| Compound | System | Theory | Remark | Absolute IR intensity A per cell (E-field perpendicular to the surface) [km/mol] |
|---|---|---|---|---|
| α-cristobalite SiO2(101) with 4.9 single silanols per nm² | band of the Si-O stretch of OH bonded to Si (mixed with the bend of OH bonded to Si; motion of the slab's own bonds; the higher in wavenumber of 2 such; one mode per cell) at the reacting site before the step O-SiMe3* + SiH2(NEt2)2 → O-SiH2(NEt2)* + SiMe3(NEt2) (earlier: SiMe3(NMe2) binds at O-H and loses NMe2 as HNMe2), 1.6 nm² cell | rev-vdW-DF2 | not checked against measurements | 0.5 |